At the LDA level, Zr2NiAl3 [P63/mmc, no. 194] (compare: mixture) shows a LDA equilibrium volume of 15.75 Å³ per atom, a formation energy in the local density approximation of -0.600 eV per atom and a largest magnetic moment on any atom from DFT-LDA of 0.00 Bohr magnetons.
According to LDA, La3Au3Sb4 [I-43d, no. 220] (compare: elements) has a LDA equilibrium volume of 24.97 Å³ per atom and a formation energy in the local density approximation of -1.001 eV per atom.
According to LDA, SrCu2GeSe4 [Ama2] (compare: mixture) has a LDA equilibrium volume of 22.25 Å³ per atom and a formation energy in the local density approximation of -0.695 eV per atom.
According to LDA, ZrCuZn [Imma] (compare: structure) has a LDA equilibrium volume of 14.79 Å³ per atom, a formation energy in the local density approximation of -0.216 eV per atom and a largest magnetic moment on any atom from DFT-LDA of 0.00 Bohr magnetons.